{"formula": "hexagonal La2O3", "case": "substitutional carbon on the oxygen site (CO), in its lowest form at each charge", "xc": "hybrid DFT (HSE06)", "remark": "the supercell may bias an open shell's anisotropy; not checked against measurements", "lowest principal value of the elastic dipole (positive if it expands the crystal) (charge -1, Fermi level at the valence band top) [eV]": 6.4, "middle principal value of the elastic dipole (positive if it expands the crystal) (charge -1, Fermi level at the valence band top) [eV]": 6.6, "highest principal value of the elastic dipole (positive if it expands the crystal) (charge -1, Fermi level at the valence band top) [eV]": 6.6}
{"formula": "Ge-I", "case": "fluorine–hydrogen complex (F_i–H_i), in its lowest form at each charge", "xc": "DD-r²SCAN", "lowest principal value of the elastic dipole (positive if it expands the crystal) (charge 0) [eV]": 7.7, "middle principal value of the elastic dipole (positive if it expands the crystal) (charge 0) [eV]": 7.7, "highest principal value of the elastic dipole (positive if it expands the crystal) (charge 0) [eV]": 11.6}